Simulation summary

Sr2GaPaO6 (space group P21/c) was studied in r2SCAN meta-GGA, where its hole effective mass at 16° from the c axis equals 1.4 m₀, its hole effective mass along [010] equals 1.5 m₀ and its hole effective mass at 16° from the normal to the bc plane equals 2.3 m₀.
orthorhombic sodium palladium oxide Na2PdO2 (space group Cmc2_1, No. 36) was studied in r2SCAN meta-GGA, where its conduction-band effective mass equals 1.80 m₀.
Within r2SCAN+rVV10, orthorhombic potassium silver hafnium telluride K2Ag2HfTe4 (space group C222, No. 21) is found to have an E_hull of 16 meV/atom, a cohesive energy of 3.60 eV/atom, a calculated density of 5.50 g/cm³ and a formation energy with SOC of -0.829 eV/atom.
tetragonal strontium palladium copper arsenide Sr2Pd4CuAs3 (space group P-4m2, No. 115) was studied in r2SCAN meta-GGA, where its C11 equals 149 GPa, its C12 equals 45.9 GPa, its C13 equals 88.7 GPa, its C33 equals 140 GPa, its C44 equals 34.1 GPa and its C66 equals 17.8 GPa.
LiAcPH (space group P4/nmm) was studied in r2SCAN meta-GGA, where its conduction-band effective mass parallel to the ab plane equals 0.24 m₀ and its m_e*[001] equals 8.6 m₀.
Within r2SCAN meta-GGA, tetragonal strontium cobalt iridium phosphide SrCoIrP2 (space group I-4m2, No. 119) is found to have an ω_p of 4.28 eV, an rms electron group velocity at E_F of 5.37 ×10⁵ m/s, a resistivity–mean free path product (ρλ) of 14.9 ×10⁻¹⁶ Ω m², a minimum plasma frequency of 4.21 eV, a maximum plasma energy ħω_p of 4.32 eV and a figure of merit ρλ along the optimal transport axis of 14.6 ×10⁻¹⁶ Ω m².
Within HSE06 hybrid DFT, Ti5Se8 (space group C2/m) is found to have a largest sphere-integrated Ti moment magnitude of 0.63 μ_B.
The 119Sn Mössbauer spectrum of Sc2Ni9Sn (space group P4/mmm) was studied in r2SCAN meta-GGA, where its isomer shift at Sn nuclei (CaSnO3 or SnO2 standard) equals 1.41 mm/s, its Mössbauer quadrupole splitting of tin equals -0.04 mm/s, its EFG V_zz (Sn) equals 0.45 ×10²¹ V/m² and its asymmetry parameter η of the Sn EFG tensor equals 0.00.
Within r2SCAN+U+rVV10, NiCl2·2H2O (space group C2/m) is found to have an E_hull of 3 meV/atom and a calculated density of 2.66 g/cm³. Measurements on NiCl2·2H2O (C2/m) find a density of 2.56 g/cm³ (293 K, flotation).
Within r2SCAN meta-GGA, monoclinic NaScB2O5 (space group P2_1/c, No. 14) is found to have an enthalpy of formation of -2.9 eV/atom.
Within r2SCAN meta-GGA, orthorhombic V-W-Cr compound V4WCr3 (space group Pmmm, No. 47) is found to have a L* (CIELAB colour) of 79, a colour parameter a* of 0.00, a b* value of -2 and a metric chroma C*_ab of 2.
orthorhombic potassium lithium chromium oxide KLiCrO4 (space group Pna2_1, No. 33) was studied in HSE06 hybrid DFT, where its theoretical smallest valence-to-conduction band separation at the same k-point equals 4.29 eV and its theoretical E_g^SOC equals 4.29 eV.